{"compound": "the gas-phase dissociative electron attachment e⁻ + Nb(OEt)3 → Nb(OEt)2⁻ + OEt", "method": "B2GP-PLYP-D3(BJ)//ωB97X-D3(BJ)", "remark": "not checked against measurements; spin-contaminated; a structure keeps a stray imaginary mode", "thermochemical threshold energy at 0 K [eV]": 3.87}
{"compound": "hydroxylated α-Al2O3(0001) termination with 15.3 μ-OH/nm²", "system": "Ti atom (bonded to 4 Br, and to 3 O of the surface) of intact adsorbed TiBr4, coverage 0.73 × 10¹⁴ cm⁻²", "method": "r2SCAN ΔSCF on r2SCAN+rVV10 geometries", "remark": "not checked against measurements; less sure for a transition metal in a compound", "initial-state part of the Ti 2p3/2 shift (relative to Ti bonded to 4 Br in gaseous TiBr4) [eV]": -0.91}
{"compound": "a-SiO2 (4.1 OH/nm²)", "system": "tricarbonyl(trimethylenemethane)ruthenium adsorbed on a full inhibitor layer of HCOOH (bound by HCOOH + OH* → CHO2* + H2O; 4.1 per nm²), supercell area of 1.45 nm²", "method": "rev-vdW-DF2//r2SCAN+rVV10", "remark": "not checked against measurements; one patch of a glass that a learned potential made; the slab has a lower form", "molecular adsorption energy (negative if bound) [eV]": -0.47}
{"compound": "Si2ON2", "space_group": "Cmc21", "system": "Er on Si's site", "method": "r2SCAN with HSE06 band edges + a polaron self-interaction correction", "remark": "the host's gap may be too narrow; the carriers probably lie mostly on the host's atoms; this method missed its lab check; 4f levels left out", "transition level above valence band (0/-1) [eV]": 1.52, "transition level below conduction band (0/-1) [eV]": 5.09}
{"compound": "gas-phase dissociative ionization e⁻ + WCpH → WH + Cp⁺ + 2 e⁻", "method": "r2SCAN-D4//ωB97X-D3(BJ)", "remark": "not checked against measurements", "thermochemical threshold energy at 0 K [eV]": 12.06}
{"compound": "SiO2 on the (0001) and (000-1) surfaces of 4H-SiC", "system": "Si atom (bonded to 4 O at 1.56 to 1.76 Å; 0.0 Å from the defect's centre; 4.3 Å into the amorphous SiO2 from the interface at the Si face (0001) of 4H-SiC) at a Si dangling bond (backed by three O) (charge +1; 4.3 Å into the amorphous SiO2 from the interface at the Si face (0001) of 4H-SiC) in a stack", "method": "HSE", "remark": "one small model of the interface", "intrinsic-atomic-orbital (IAO) charge of Si (ground state) [e]": 1.84}
{"compound": "the reaction MoH* + H* → Mo* + H2* on Si-terminated Mo3Si(110)", "method": "r2SCAN+rVV10//rev-vdW-DF2", "remark": "this method puts whole depositions too far uphill", "reaction energy (each species adsorbed separately) [eV]": 0.17}
{"compound": "fluorine substituting for oxygen in amorphous indium gallium zinc oxide (In:Ga:Zn = 2:1:2)", "system": "O position with first-shell Zn at 1.93, 1.93 Å and In at 2.16, 2.22 Å in the undefected host, EF at the CB minimum, (1/2)F2 and (1/2)O2 as energy references", "method": "HSE", "remark": "a learned potential made the glass; not checked against measurements; one site in one model", "formation energy (charge +1) [eV]": -0.68}